crystal  space group  case  method  remark  result
zinc-blende Si0.5Ge0.5  F-43m, cubic  complex formed by the silicon vacancy and a hydrogen interstitial, an ordered alloy, charge -1, spin 1, about C3v symmetry, nucleus: H with 1 Ge at 1.53 Å, part of the defect, 2.71 Å from the atom with the most spin  r2SCAN on HSE06 geometries  -  ¹H isotropic hyperfine coupling constant -0.07 MHz; T(¹H) (A∥ = A_iso + 2T) 0.43 MHz; N↑ − N↓ in the atom's Voronoi cell 0.065 electrons
amorphous Al2O3 surface bearing 7.2 OH groups per nm²  -  reaction Mo(CO)6 → Mo(CO)5* + CO at a full inhibitor layer of butylamine (bound by BuNH2 + OH* → C4H10N* + H2O; 3.6 per nm²), less one molecule per cell,, 1.11 nm² supercell  HSE06-D3(BJ)//r2SCAN+rVV10  not checked against measurements; one patch of a glass that a learned potential made; the slab has a lower form  reaction energy with the products still adsorbed, referenced to the separated reactants 0.37 eV